First-principles data

At the r²SCAN level, Pd3Au2Sb2 (No. 12) shows an elastic tensor component C11 of 142 GPa, an elastic tensor component C12 of 141 GPa, an elastic tensor component C13 of 83.0 GPa, an elastic tensor component C22 of 170 GPa, an elastic tensor component C23 of 81.5 GPa and an elastic tensor component C33 of 173 GPa. According to r²SCAN, Sc2Zr3NbN6 (No. 12) has an elastic tensor component C11 of 470 GPa, an elastic tensor component C12 of 134 GPa, an elastic tensor component C13 of 156 GPa, an elastic tensor component C22 of 470 GPa, an elastic tensor component C23 of 158 GPa and an elastic tensor component C33 of 449 GPa. At the r²SCAN+rVV10 level, In2Sn2Te5 (No. 12) shows an elastic tensor component C46 of -1.8 GPa. At the r²SCAN level, Mn2CoSn (No. 44) shows an elastic tensor component C11 of 108 GPa, an elastic tensor component C12 of 97.6 GPa, an elastic tensor component C13 of 92.3 GPa, an elastic tensor component C22 of 184 GPa, an elastic tensor component C23 of 42.5 GPa and an elastic tensor component C33 of 159 GPa. At the r²SCAN+U level, Sr(VO)2(PO4)2·4H2O (Cc) shows an elastic tensor component C44 of 22.6 GPa, an elastic tensor component C55 of 23.2 GPa, an elastic tensor component C66 of 82.3 GPa, an elastic tensor component C15 of 0.8 GPa, an elastic tensor component C25 of -0.3 GPa and an elastic tensor component C35 of -1.4 GPa. According to r²SCAN, LaPdPtAl2 (No. 129) has an elastic tensor component C11 of 163 GPa, an elastic tensor component C12 of 77.6 GPa, an elastic tensor component C13 of 104 GPa, an elastic tensor component C33 of 149 GPa, an elastic tensor component C44 of 29.2 GPa and an elastic tensor component C66 of 0.6 GPa. According to r²SCAN, SrHf4(PO4)6 (No. 148) has an elastic tensor component C11 of 108 GPa, an elastic tensor component C12 of 11.0 GPa, an elastic tensor component C13 of 58.1 GPa, an elastic tensor component C33 of 150 GPa, an elastic tensor component C44 of 68.9 GPa and an elastic tensor component C14 of -14.8 GPa. At the r²SCAN+rVV10 level, P2S3 (diphosphorus trisulfide) (No. 31) shows an elastic tensor component C11 of 96.6 GPa, an elastic tensor component C12 of 3.8 GPa, an elastic tensor component C13 of 23.1 GPa, an elastic tensor component C22 of 23.6 GPa, an elastic tensor component C23 of 3.3 GPa and an elastic tensor component C33 of 24.7 GPa.